First-principles data

optB86b-vdW on r2SCAN geometries run on HfB2 (P6/mmm), Ru migration by the vacancy mechanism, on Hf's site, paired with a vacancy of Hf, rich limits set by the pure elements or spontaneous vacancies, ignoring other compounds (remark: the same calculation in r2SCAN missed its lab check; may not be converged with the cell's size; a lower path may be missing; diffusion in real samples may be far faster) finished: activation energy of diffusion with equilibrium vacancies (Hf-rich) = 9.57 eV, activation energy of diffusion with equilibrium vacancies (B-rich) = 6.44 eV